Computed values

Within LC-ωPBE-D3(BJ)/SMD//B3LYP-D4, OH⁻ attack on SiH(SiH₃)₂-H (a cluster representing silicon) with Si–H cleavage in water (2 additional explicit water molecules, 1 M etchant, associative mechanism) (remark: this method missed its lab check; in ωB97M-V/SMD it lies below a neighboring minimum, so is no barrier from that side) is found to have a Gibbs free energy of TS3 (H transfer) relative to the separated reactants at 25 °C of 51.6 kJ/mol.